First-principles data

Within PBE, TiN on nitride planes Al·Al·Al·Al·Ga·Al·Al·Ga·Al·Ga on GaN at +0.3% strain, In in channel plane 4 (remark: planes in order from the GaN) is found to have a 2DEG sheet density of 12.2 10¹²/cm², a smallest buckling of any nitride plane of 0.58 Å, a 2DEG depth z_2DEG of 8.00 Å and a subband spacing of 0.957 eV.
Within DFT-PBEsol, TiC on nitride planes Al·Al·Al·Al·Al·Al·Al·Al·Al·Al·Al·Al·Al·Al on GaN at −2% strain, In in channel plane 2 (remark: planes in order from the GaN) is found to have a 2DEG sheet density of 20.0 10¹²/cm², a mean energy barrier height of 2.30 eV, a smallest buckling of any nitride plane of 0.59 Å, a 2DEG depth z_2DEG of 3.61 Å and a subband spacing of 1.02 eV.
the TaC/(AlN)_11/GaN structure at ε = −2% with In in atomic plane 2 of the channel was studied in LDA (remark: planes in order from the GaN), where its 2DEG sheet density equals 18.1 10¹²/cm², its smallest buckling of any nitride plane equals 0.58 Å, its 2DEG depth z_2DEG equals 3.48 Å and its subband spacing equals 1.05 eV.
Within LDA, NbN on nitride planes Al·Al·Al·Al·Al·Al·Al on GaN at −2.4% strain, In in channel plane 3 (remark: planes in order from the GaN) is found to have a 2DEG sheet density of 15.8 10¹²/cm², a mean energy barrier height of 1.96 eV, a smallest buckling of any nitride plane of 0.59 Å, a 2DEG depth z_2DEG of 5.64 Å and a subband spacing of 1.20 eV.
NbC on GaN with an interlayer of ten aluminum nitride planes followed by one gallium nitride plane (strain −0.7%, indium in plane no. 4 of the channel) was studied in PBE (remark: planes in order from the GaN), where its 2DEG sheet density equals 15.7 10¹²/cm², its mean energy barrier height equals 2.12 eV, its smallest buckling of any nitride plane equals 0.59 Å, its 2DEG depth z_2DEG equals 8.06 Å and its subband spacing equals 1.05 eV.
HfN on nitride planes Al·Al·Ga·Al·Al·Ga·Al·Al·Ga·Al on GaN at −2% strain, Al in channel plane 6 was studied in PBE (remark: planes in order from the GaN), where its 2DEG sheet density equals 14.7 10¹²/cm², its mean energy barrier height equals 0.899 eV, its smallest buckling of any nitride plane equals 0.61 Å, its 2DEG depth z_2DEG equals 16.7 Å and its subband spacing equals 0.213 eV.